Calculated properties

We ran PBEsol on Ti2CuAl3 (space group R-3m) and found that its DOS near E$_{F}$ (about ±0.2 eV) is 0.951 states/eV per atom, its spin polarization P close to the Fermi level is -4.78 %, its G$_{VRH}$ is 97.37 GPa, its Young's modulus E in the Hill approximation is 233.1 GPa, its elastic stiffness c11 is 256.2 GPa and its elastic stiffness c12 is 53.05 GPa.
We ran PBEsol on MgZnSSe (space group P$\bar{4}$m2) (+3% biaxial strain in the (001) plane) and found that its E(ε) − E(0) is 7.431 meV/atom and its average in-plane normal stress (+ tensile, − compressive) is 1.709 GPa.
When MgZr$_{3}$ (space group I4/mmm) is calculated with PBEsol (remark: doubtful: the average over energy may be far from the value at the Fermi level itself, and can even change the other way), the DOS near E$_{F}$ (about ±0.2 eV) is 0.773 states/eV per atom.
When Pt3STe5 (space group R3) is calculated with HSE06+D3(BJ), the calculated electronic band gap is 0.00 eV.